First-principles data

Crystal & Symmetry & System & Theory & Vacuum work function [eV] \\
\hline
W2ReS6 & Cm & free-standing 2D crystal, 2 monolayers & LDA & 4.2 \\
ScAuAg & - & (110) thin film, t ≈ 7 Å, outermost Ag atoms replaced with Pd & PBEsol & 4.0 \\